| formula | case | method | remark | electron affinity χ [eV] |
|---|---|---|---|---|
| SnBrI | sheet, on the lattice of PbBrI | DFT-PBEsol | doubtful | 4.04 |
| Sc2SeTe2 | sheet | DFT-PBE | doubtful | 4.62 |